Simulation summary

crystal	space group	case	theory	remark	result
monoclinic Mg2GeSiN4	Pc, #7	C_N defect (site 3 of 4), 1 in 16	DFT (PBE)	-	ΔE_sub 3.79 eV
trigonal MgBaNa2N2O8	P-3, #147	-	r2SCAN+rVV10	-	conduction-band effective mass 0.68 mₑ
L12 FeNi3	Pm-3m, #221	(111) slab, 8.0 Å film	DFT (LDA)	doubtful	spin polarisation of the electronic states near the Fermi level -65.49 %
theta-Al2Cu	I4/mcm	(101) surface, 9.4 Å film	PET-MAD-S 1.6 (machine-learned potential)	-	surface energy γ 1.26 J/m²
rhombohedral ZnGePAs	R3m, #160	-	DFT (LDA)	-	density of states N(E) averaged over approximately E_F ± 0.2 eV 0.087 states/eV per atom
monoclinic SbGaSe2Te	C2/m, #12	-	DFT (LDA)	-	density of states N(E) averaged over approximately E_F ± 0.2 eV 0.324 states/eV per atom
tetragonal MoGeSi	I4mm, #107	Vac_Mo⁰ defect, 27-atom cell, from the pure elements	DFT (PBEsol)	-	E_f 3.18 eV
orthorhombic WTa	Cmmm, #65	(010) slab, 9.3 Å film	DFT (PBEsol)	doubtful: it includes the strain energy of another functional's geometry	surface energy γ 2.98 J/m²